Computed values

DFT (PBEsol) predicts that monoclinic Cd3BeS2Te2 (space group Pm, #6) has a direction-averaged hole mass mh (harmonic mean) of 0.226 m0.
MGGAC predicts that monoclinic Hf2TiTe6 (space group C2/m, #12) has a density of states within about 0.2 eV of the Fermi energy of 0.249 states/eV per atom.